First-principles data

PBEsol predicts that a (110)-oriented V5Pd7 surface (C2/m) (10.3 Å thick film) has a computed E_gap of 0.00 eV.
r2SCAN+D3(BJ) predicts that Pd4TeSe3I8 (Cm) (remark: doubtful: the cell and its end members may not have kept one structure) has a PdTeI2–PdSeI2 mixing energy (P21/m endmembers as reference) of -4.302 meV per atom.
PBEsol predicts that Co4NiCu3 (R-3m) has an electronic DOS in a window of about ±0.4 eV centered on the Fermi energy of 1.093 states/eV per atom, a spin polarization near the Fermi level of -66.09 % and a maximum spin magnetic moment on a single atom of 1.634 μ_B.
N12 predicts that a two-dimensional crystal of TaSn3S4Se4 (Pm) (1-layer-thick film) (remark: doubtful) has an electronic DOS in a window of about ±0.2 eV centered on the Fermi energy of 0.242 states/eV per atom.
r2SCAN gives a Ru_Ir center (next to 6 Hf, 4 Ir and 2 Mg) in MgHf5Ir6 (C2/m) (1 in every 12 substituted) an electronic DOS in a window of about ±0.4 eV centered on the Fermi energy of 0.487 states/eV per atom.
PBEsol gives Nb3S (Pm-3n) a ν (Hill average) of 0.307, a longitudinal sound velocity vl (polycrystalline) of 5.928 km/s, a polycrystalline transverse sound velocity of 3.131 km/s and a Debye characteristic temperature from elastic data of 417.2 K.
r2SCAN gives CaMgSn2P4O16 (C2/m) an electron effective mass of 0.60 m_0.
r2SCAN gives ZnSnAsSb (Cc) a ΔHf of -0.17 eV per atom.
r2SCAN predicts that Sb2OS2 (Cmc21) has a strong-absorption edge at α = 10 × 10⁴ cm⁻¹ of 1.977 eV, a spectral reflectance at 589 nm of 39.76 %, a n at 589 nm of 4.246, an extinction coefficient at 589 nm of 0.820, a n at 193 nm of 1.305 and an extinction coefficient at 193 nm of 1.891. Experiment gives Sb2OS2 (kermesite, P-1) a refractive index of 2.75 (at 589 nm, anisotropic crystal).
HSE06 predicts that Ni2As (Fm-3m) has an electronic DOS in a window of about ±0.2 eV centered on the Fermi energy of 0.595 states/eV per atom and a ⟨vF⟩ of 6.462 10⁵ m/s.
rVV10 gives AuSb2S2 (P-1) a unit cell dimension a of 3.934 angstrom, a b-axis length of 7.384 angstrom and a c lattice constant of 9.180 angstrom.
HSE06 predicts that a Pb_Ga center in Zr6FeGa2 (P-62m) (1 in every 6 substituted) has a substitution energy E_sub of 0.43 eV.
HSE06 gives the (11-20) surface of RaSnF6 (R-3) (11.3 Å film) an IP of 10.81 eV.
PBEsol gives a B_O center (3-fold site) in CaPt2AuO6 (C2/m) (1 in every 18 substituted) an electronic DOS in a window of about ±0.4 eV centered on the Fermi energy of 0.216 states/eV per atom.
HSE06 gives a sheet of ScInSnF6 (P3) (1 layer) (remark: doubtful) an electron affinity (EA) of 3.26 eV.
MS-B86bl gives Na substituting for Si in Si (Ia-3) (1 in 64) (remark: doubtful: it includes the strain energy of another functional's geometry) a substitution energy E_sub of 2.50 eV.